TiVC2 (R3m) by SevenNet-0 (machine-learned potential) → elastic constant C44 103.9 GPa, ν_H 0.329, aggregate compressional wave velocity V_P 8.989 km s⁻¹, shear sound speed (polycrystalline) 4.534 km s⁻¹, Debye temperature derived from elastic moduli 709.5 K
GeHfO3 (R3m) by PET-MAD-S 1.6+D3(BJ) (machine-learned potential) → elastic constant C44 42.38 GPa, ν_H 0.340, aggregate compressional wave velocity V_P 5.332 km s⁻¹, shear sound speed (polycrystalline) 2.628 km s⁻¹, Debye temperature derived from elastic moduli 364.8 K